DFT results

| Crystal | Space group | Case | Functional | Remark | Result |
|---|---|---|---|---|---|
| defect chalcopyrite cadmium thioaluminate | - | neutral Al-site vacancy (site 2 of 2), 35-atom cell | DFT-PBE | - | net spin moment of the cell 3 μB; largest spin moment on one atom 0.585 μB |
| rutile magnesium fluoride | No. 136 | neutral F-site vacancy, 24-atom cell | DFT-PBE | - | net spin moment of the cell 1 μB; largest spin moment on one atom 0.021 μB |
| ordered Sn<sub>0.5</sub>Si<sub>0.5</sub>O<sub>2</sub> | No. 65 | substitutional Bi impurity at the Sn site, 1 in 4 | mBJ | doubtful | net spin moment of the cell 0.500 μB; largest spin moment on one atom 0.108 μB |
| gallium selenide | - | neutral Ga-site vacancy in a sheet, 32-atom cell | DFT (r2SCAN) | doubtful | net spin moment of the cell 0.499 μB; largest spin moment on one atom 0.053 μB |
| GeSi<sub>2</sub>N<sub>4</sub> | No. 9 | substitutional Sb impurity at the Ge site, 1 in 4 | DFT-PBEsol | doubtful | net spin moment of the cell 0.926 μB |
| AlGa<sub>2</sub>ScO<sub>6</sub> | No. 146 | neutral Ga-site vacancy (site 1 of 2), 40-atom cell | revPBE | - | net spin moment of the cell 3 μB; largest spin moment on one atom 0.418 μB |
| NbTaNa<sub>2</sub>O<sub>6</sub> | No. 5 | neutral Na-site vacancy (site 2 of 2), 30-atom cell | DFT (r2SCAN) | - | net spin moment of the cell 1 μB; largest spin moment on one atom 0.159 μB |
| calcite-type cobalt carbonate | - | substitutional B impurity at the C site, 25% B | TASK | not the ground state | net spin moment of the cell 13 μB; largest spin moment on one atom 2.933 μB |
| ordered Sc<sub>0.5</sub>Al<sub>0.5</sub>N | No. 156 | substitutional C impurity at the N site (next to 3 Al and 1 Sc), 1 in 18 | DFT-PBEsol | - | net spin moment of the cell 0.997 μB; largest spin moment on one atom 0.321 μB |
| YLaP<sub>2</sub>O<sub>8</sub> | No. 119 | substitutional Ge impurity at the P site (site 1 of 2), 16.7% Ge | DFT-PBEsol | doubtful: the moment doesn't fit the electron count, so bands are partly filled on this k-mesh | net spin moment of the cell 0.780 μB; largest spin moment on one atom 0.098 μB |
| chalcopyrite CuBS<sub>2</sub> | - | substitutional I impurity at the S site, 1 in 16 | MS2 | - | net spin moment of the cell 1 μB; largest spin moment on one atom 0.179 μB |
| Ge<sub>2</sub>Si | No. 156 | substitutional In impurity at the Ge site (site 6 of 8), 12.5% In | SCAN | doubtful | net spin moment of the cell 0.144 μB; largest spin moment on one atom 0.041 μB |
| ZrHfSi<sub>2</sub>O<sub>8</sub> | No. 119 | substitutional Bi impurity at the Si site (site 1 of 2), 1 in 6 | DFT-PBEsol | - | net spin moment of the cell 0.999 μB; largest spin moment on one atom 0.252 μB |
| rhodochrosite (manganese carbonate) | - | neutral F interstitial, 40-atom cell | DFT-PBE | - | net spin moment of the cell 1 μB; largest spin moment on one atom 4.189 μB |
| ordered GaSe<sub>0.5</sub>S<sub>0.5</sub> | No. 187 | substitutional Br impurity at the S site, 12.5% Br | rev-vdW-DF2 | doubtful: the moment doesn't fit the electron count, so bands are partly filled on this k-mesh | net spin moment of the cell 0.667 μB; largest spin moment on one atom 0.047 μB |
| Na2MoO4 | Fd-3m | Nb substituting for Mo, 1 in 4 | optB88-vdW | - | net spin moment of the cell 1 μB; largest spin moment on one atom 0.207 μB |
| lead bromide | No. 156 | neutral Br-site vacancy (site 2 of 6), 36-atom cell | rVV10 | doubtful: the moment doesn't fit the electron count, so bands are partly filled on this k-mesh | net spin moment of the cell 0.778 μB; largest spin moment on one atom 0.085 μB |
| ordered WS<sub>1.75</sub>Te<sub>0.25</sub> | No. 156 | substitutional Cl impurity at the S site (site 2 of 7), 1 in 21 | DFT-PBE | doubtful | net spin moment of the cell 0.360 μB; largest spin moment on one atom 0.080 μB |
| Zr<sub>2</sub>Hf<sub>3</sub>S<sub>3</sub>Se<sub>7</sub> | No. 156 | substitutional Br impurity at the S site (site 3 of 3), 1 in 9 | PBE0 | doubtful | net spin moment of the cell 0.500 μB; largest spin moment on one atom 0.118 μB |
| ordered Ge<sub>2.5</sub>Si<sub>0.5</sub>N<sub>4</sub> | No. 6 | substitutional In impurity at the Ge site (site 3 of 5), 20% In | SCAN | - | net spin moment of the cell 1 μB; largest spin moment on one atom 0.274 μB |
| SnSe2 | - | neutral Sn vacancy in a sheet, 36-atom cell | DFT-PBE | - | net spin moment of the cell 4 μB; largest spin moment on one atom 0.356 μB |
| SnGeSi<sub>2</sub>O<sub>8</sub> | No. 35 | substitutional In impurity at the Si site (site 1 of 2), 1 in 4 | DFT (r2SCAN) | doubtful: the moment doesn't fit the electron count, so bands are partly filled on this k-mesh | net spin moment of the cell 0.722 μB; largest spin moment on one atom 0.147 μB |
| InScSi<sub>2</sub>O<sub>7</sub> | No. 5 | neutral In self-interstitial, 33-atom cell | DFT-PBEsol | - | net spin moment of the cell 1 μB; largest spin moment on one atom 0.068 μB |
| Sc2InN3 | Immm | Ge substituting for N (site 1 of 2), 1 in 15 | r2SCAN+D3(BJ) | - | net spin moment of the cell 1 μB; largest spin moment on one atom 0.224 μB |